Computed values

We ran r2SCAN on r2SCAN+rVV10 geometries on fluorinated monoclinic ZrO2(-111), with 18.0 F per nm² (remark: the surface is metastable, as it has a lower form) and found that its out-of-plane ε_∞ in the middle of a thin slab is 4.8. When amorphous HfO2 with 6.7 F per nm² is calculated with r2SCAN on r2SCAN+rVV10 geometries (remark: one small patch, and a learned potential made the glass; the surface is metastable, as it has a lower form), the out-of-plane ε_∞ in the middle of a thin slab is 4.3. We ran r2SCAN on r2SCAN+rVV10 geometries on amorphous SiO2 with 2.1 OSiMe3 and 2.1 OH per nm² (remark: one small patch, and a learned potential made the glass; the surface is metastable, as it has a lower form) and found that its out-of-plane ε_∞ in the middle of a thin slab is 2.3. We ran DD-PBE0 on amorphous In-Ga-Zn oxide (In:Ga:Zn = 1:3:2) (remark: a learned potential made the glass) and found that its high-frequency dielectric constant is 3.40. When amorphous Ga-Zn oxide (Ga:Zn = 2:1) is calculated with DFT-r2SCAN (remark: a learned potential made the glass), the high-frequency dielectric constant is 3.55 and the density is 5.08 g/cm³. When clean anatase TiO₂(001) is calculated with r2SCAN on r2SCAN+rVV10 geometries (remark: the real surface's full reconstruction is left out), the out-of-plane ε_∞ in the middle of a thin slab is 5.8. We ran DFT-r2SCAN on amorphous InZnO_x with In/Zn = 1/5 (atomic ratio) (remark: a learned potential made the glass) and found that its high-frequency dielectric constant is 4.54 and its density is 5.92 g/cm³. When hydroxylated hexagonal La2O3(0001), with 10.0 OH per nm² is calculated with r2SCAN on r2SCAN+rVV10 geometries (remark: one of several forms of this termination; the surface is metastable, as it has a lower form), the out-of-plane ε_∞ in the middle of a thin slab is 4.2. When amorphous In-Ga-Zn oxide (In:Ga:Zn = 1:1:4) is calculated with DD-PBE0 (remark: a learned potential made the glass), the high-frequency dielectric constant is 3.67. When Si(100)-(2×1) with the dangling bond of every dimer atom saturated by one Cl is calculated with r2SCAN on r2SCAN+rVV10 geometries, the out-of-plane ε_∞ in the middle of a thin slab is 11.3. We ran DD-PBE0 on amorphous InGaZnO4 of low density (5.24 g/cm³) (remark: a learned potential made the glass) and found that its high-frequency dielectric constant is 3.26. When GaAs(110) fully covered with Ga-OH and As-H groups (one OH per top Ga, one H per top As) is calculated with r2SCAN on r2SCAN+rVV10 geometries (remark: the surface is metastable, as it has a lower form), the out-of-plane ε_∞ in the middle of a thin slab is 10.3.